We ran r²SCAN on Na3Bi(BO3)(PO4) (P21/m) and found that its electrons per atom (filled shells, Bi 6s) is 1.8, its band centre from the valence band top (filled shells, Bi 6s) is -8.07 eV, its electrons per atom (filled shells, Bi 6p) is 1.3, its band centre from the valence band top (filled shells, Bi 6p) is -3.90 eV, its electrons per atom (filled shells, B 2p) is 1.1 and its band centre from the valence band top (filled shells, B 2p) is -3.77 eV. When Tl3Mn2USe6 (No. 12) is calculated with r2SCAN+rVV10, the electrons per atom (filled shells, Tl 6s) is 1.9, the band centre from the valence band top (filled shells, Tl 6s) is -4.91 eV, the electrons per atom (filled shells, Tl 6p) is 1.0, the electrons per atom (filled shells, Mn 3d) is 5.3, the band centre from the valence band top (filled shells, Mn 3d) is -3.17 eV and the electrons per atom (filled shells, U 6d) is 2.6. We ran r2SCAN+rVV10 on C18H18AuN6NaO2S6 (P-1, triclinic) and found that its electrons per atom (filled shells, N 2p) is 3.3, its band centre from the valence band top (filled shells, N 2p) is -4.74 eV, its electrons per atom (filled shells, H 1s) is 0.7, its band centre from the valence band top (filled shells, H 1s) is -6.28 eV, its electrons per atom (filled shells, S 3p) is 3.9 and its band centre from the valence band top (filled shells, S 3p) is -3.58 eV. When Na$_{3}$Li$_{2}$TlI$_{6}$ (C2/m, No. 12) is calculated with r2SCAN+rVV10, the electrons per atom (filled shells, Tl 6s) is 2.0, the band centre from the valence band top (filled shells, Tl 6s) is -3.88 eV, the electrons per atom (filled shells, Tl 6p) is 1.1, the electrons per atom (filled shells, I 5p) is 5.6 and the band centre from the valence band top (filled shells, I 5p) is -1.80 eV. When Y$_{5}$RhS$_{4}$ (I4/mmm, No. 139) is calculated with r²SCAN, the electrons per atom (filled shells, Y 4d) is 2.1, the electrons per atom (filled shells, Rh 4d) is 8.5, the band centre from the Fermi level (filled shells, Rh 4d) is -2.50 eV, the electrons per atom (filled shells, S 3p) is 4.7 and the band centre from the Fermi level (filled shells, S 3p) is -5.37 eV. When Tb2Cu(SO4)2(TeO3)2 (P-1) is calculated with r2SCAN+U, the electrons per atom (filled shells, Te 5p) is 1.9, the band centre from the valence band top (filled shells, Te 5p) is -3.95 eV, the electrons per atom (filled shells, S 3p) is 1.2, the band centre from the valence band top (filled shells, S 3p) is -6.53 eV, the electrons per atom (filled shells, O 2p) is 4.9 and the band centre from the valence band top (filled shells, O 2p) is -2.87 eV. We ran r²SCAN on ZnAu$_{2}$O$_{4}$ (I4$_{1}$/amd, No. 141) and found that its electrons per atom (filled shells, Zn 3d) is 9.9, its band centre from the valence band top (filled shells, Zn 3d) is -5.12 eV, its electrons per atom (filled shells, Au 5d) is 8.8, its band centre from the valence band top (filled shells, Au 5d) is -4.12 eV, its electrons per atom (filled shells, O 2p) is 5.0 and its band centre from the valence band top (filled shells, O 2p) is -3.61 eV. We ran r²SCAN on Hf$_{3}$Zr$_{4}$TaN$_{8}$ (R$\bar{3}$m, No. 166) and found that its electrons per atom (filled shells, Hf 5d) is 2.3, its band centre from the Fermi level (filled shells, Hf 5d) is -4.98 eV, its electrons per atom (filled shells, Zr 4d) is 2.5, its band centre from the Fermi level (filled shells, Zr 4d) is -4.20 eV, its electrons per atom (filled shells, Ta 5d) is 3.3 and its band centre from the Fermi level (filled shells, Ta 5d) is -4.47 eV. We ran r²SCAN on NiAl$_{2}$Si (P$\bar{3}$m1, No. 164) and found that its electrons per atom (filled shells, Ni 3d) is 8.9, its band centre from the Fermi level (filled shells, Ni 3d) is -2.90 eV, its electrons per atom (filled shells, Al 3p) is 2.1, its band centre from the Fermi level (filled shells, Al 3p) is -4.16 eV, its electrons per atom (filled shells, Si 3p) is 3.0 and its band centre from the Fermi level (filled shells, Si 3p) is -3.92 eV. When Ni$_{3}$Ge$_{2}$ (Pmma, No. 51) is calculated with r²SCAN, the electrons per atom (filled shells, Ni 3d) is 8.9, the band centre from the Fermi level (filled shells, Ni 3d) is -2.36 eV, the electrons per atom (filled shells, Ge 4s) is 1.5, the band centre from the Fermi level (filled shells, Ge 4s) is -9.58 eV, the electrons per atom (filled shells, Ge 4p) is 3.0 and the band centre from the Fermi level (filled shells, Ge 4p) is -4.39 eV. When BaAg$_{2}$SiTe$_{3}$Se (Cm, No. 8) is calculated with r2SCAN+rVV10, the electrons per atom (filled shells, Ag 4d) is 9.9, the band centre from the valence band top (filled shells, Ag 4d) is -4.47 eV, the electrons per atom (filled shells, Ba 5p) is 6.0, the band centre from the valence band top (filled shells, Ba 5p) is -14.11 eV, the electrons per atom (filled shells, Si 3p) is 2.4 and the electrons per atom (filled shells, Te 5s) is 1.8. When La$_{3}$AgIn$_{12}$ (P4/mmm, No. 123) is calculated with r²SCAN, the electrons per atom (filled shells, In 5s) is 1.2, the band centre from the Fermi level (filled shells, In 5s) is -5.11 eV, the electrons per atom (filled shells, In 5p) is 1.8 and the band centre from the Fermi level (filled shells, In 5p) is -2.80 eV.